Computed values

Formula	Space group	System	Theory	Remark	Vertical photoionization energy for electron emission from charge state -1 [eV]
monoclinic HfO2	P21/c, no. 14	H–F complex (H_i–F_O), O site with 3 Hf ligands, mean bond length 2.08 Å, net spin moment 0 μB when the charge is 0 and 1 μB when it is -1	DD-r2SCAN	one charge is never the lowest (negative U); such values missed their lab check	1.53